First-principles data

Formula & Space group & Theory & Result \\
\hline
La$_4$N$_2$S$_2$Se & C2/m & r2SCAN+rVV10 & b-axis electron effective mass 0.45 mₑ; electron m* (∥ c) 0.83 mₑ; conduction-band effective mass along the bc-plane normal 11 mₑ \\
Ga$_3$Zr$_4$ & P6/mmm & DFT-r2SCAN & Re(ε) at 633 nm 2.7; dielectric loss factor ε″ at 633 nm wavelength 24 \\
Cr$_2$O$_8$Pt & C2/m & DFT-HSE06 & computed bandgap 2.1 eV \\
CoSb$_2$Sm & P4/nmm & DFT-r2SCAN & number of electrons in occupied 5d states per Sm atom 2.3; DOS-weighted average of E − E$_F$ over occupied Sm 5d states -2.70 eV; number of electrons in occupied 3d states per Co atom 7.9; DOS-weighted average of E − E$_F$ over occupied Co 3d states -1.96 eV; number of electrons in occupied 5s states per Sb atom 1.6; DOS-weighted average of E − E$_F$ over occupied Sb 5s states -9.75 eV \\
AgAl$_5$Se$_8$ & P-42m & r2SCAN+rVV10 & bulk modulus divided by modulus of rigidity 2.15; longitudinal sound velocity v$_L$ 3.99 km/s; transverse elastic wave velocity v$_t$ 2.14 km/s; mean sound velocity v$_m$ 2.39 km/s; Debye characteristic temperature 245 K; κ$_{min}$ 0.55 W/mK \\
FeCmO$_3$ & Pnma & r2SCAN+U & conduction-band effective mass along a 4.3 mₑ; b-axis electron effective mass 14 mₑ; electron m* (∥ c) 20 mₑ \\
CoLa$_6$PdRh$_2$ & R3 & DFT-r2SCAN & hyperbolic bandwidth 0.00 eV; average interband contribution to Im(ε) in the 800–2500 nm range 35 \\
NaRbTe$_5$ & Cm & r2SCAN+rVV10 & energy spacing of the two uppermost valence bands 1.05 eV \\
Cu$_8$ScZn$_4$ & I4/mmm & DFT-r2SCAN & CIELAB lightness L* 84; CIELAB a* 8; CIE b* 4; CIELAB chroma C* 9 \\
Cu$_2$O$_{10}$PtRa$_3$Y$_2$ & C2/m & DFT-HSE06 & largest unsigned sphere-projected magnetic moment among copper sites 0.69 Bohr magnetons \\
BF$_{10}$PSr & P-62m & r2SCAN shifted to the HSE06 gap & zero-frequency electronic refractive index 1.36; optical dielectric constant 1.86; refractive index at a wavelength of 589 nm 1.37; birefringence Δn at long wavelengths 0.001; birefringence value (Δn) at λ = 589 nm 0.001; V$_d$ 150 \\
AgPdZn$_2$ & Fm-3m & DFT-r2SCAN & E$_f$ -0.3 eV per atom \\